At the PBE level, the neutral H interstitial (Hᵢ) in yttrium nickel germanide (YNi₂Ge₂) (I4/mmm) (pure-element reservoirs, 25-atom supercell) shows a formation energy E_f of 0.26 eV. According to PET-MAD-S 1.6 (machine-learned potential), a neutral Hf-site vacancy (VHf) (6-fold site) in hafnium tungsten nitride (HfWN₂) (P3) (pure-element reservoirs, 36-atom supercell) has a formation energy E_f of 3.59 eV. At the r²SCAN level, a neutral C-on-Si antisite (CSi) in C₂SiTa (R3m) (pure-element reservoirs, 28-atom supercell) shows a formation energy E_f of 4.74 eV. According to PBEsol, a neutral As-site vacancy (VAs) in copper arsenide (Cu₂As) (P4/nmm) (in the copper-rich limit, using a cell of 24 atoms) has a formation energy E_f of 1.54 eV. At the r²SCAN level, a neutral N-site vacancy (VN) in calcium diazenide (CaN₂) (I4/mmm) (in the nitrogen-rich limit, using a cell of 24 atoms) shows a formation energy E_f of 0.28 eV. According to AM05, a neutral As-on-Nb antisite (AsNb) (site 2 of 3) in ordered NbAs₀.₂₅P₀.₇₅ (C2) (pure-element reservoirs, 32-atom supercell) (remark: doubtful: it includes the strain energy of another functional's geometry) has a formation energy E_f of 4.01 eV. According to LDA, neutral interstitial In (Inᵢ) in indium gallium nitride (InGa₂N₃) (P3m1) (pure-element reservoirs, 36-atom supercell) (remark: doubtful: it includes the strain energy of another functional's geometry) has a formation energy E_f of 6.35 eV. At the PET-OMat-S (machine-learned potential) level, a neutral Cd-on-Zn antisite (CdZn) (site 2 of 4) in cadmium zinc oxide (CdZn₂O₃) (Cm) (pure-element reservoirs, 36-atom supercell) shows a formation energy E_f of 0.97 eV. At the LDA level, a neutral Ni-site vacancy (VNi) in Cu₇Ni intermetallic (Fm3̄m) (in the nickel-rich limit, using a cell of 32 atoms) (remark: doubtful: it includes the strain energy of another functional's geometry) shows a formation energy E_f of 1.47 eV. According to PBE+D3(BJ), a neutral P-site vacancy (VP) in Al₂B₃GaN₃P₃ (P31m) (pure-element reservoirs, 36-atom supercell) has a formation energy E_f of 6.15 eV. According to r²SCAN, a neutral H interstitial in Cu6GaSn (P-6m2) (24-atom cell, from the pure elements) has a formation energy E_f of 0.58 eV. According to PBE, a neutral Au-on-Sn antisite (AuSn) in gold indium tin antimonide (Au₂InSnSb₂) (R3m) (pure-element reservoirs, 24-atom supercell) has a formation energy E_f of 0.13 eV. According to MACE-MPA-0+D3(BJ) (machine-learned potential), a neutral N-site vacancy (VN) in N₂SeTh₂ (I4/mmm) (pure-element reservoirs, 25-atom supercell) has a formation energy E_f of 3.52 eV. At the PBE+D3(BJ) level, a neutral vanadium-site vacancy (v_V) in MoS₃SeV (P3m1) (pure-element reservoirs, 24-atom supercell) shows a formation energy E_f of 5.39 eV. According to MACE-MPA-0 (machine-learned potential), a neutral In-site vacancy (VIn) (site 3 of 3) in indium gallium phosphide (In₅GaP₆) (P4̄m2) (pure-element reservoirs, 24-atom supercell) has a formation energy E_f of 3.45 eV. According to LDA, a neutral Cr-on-Si antisite (CrSi) in a sheet of chromium silicon telluride (CrSiTe₃) (pure-element reservoirs, 30-atom supercell) (remark: doubtful: it includes the strain energy of another functional's geometry) has a formation energy E_f of 1.71 eV.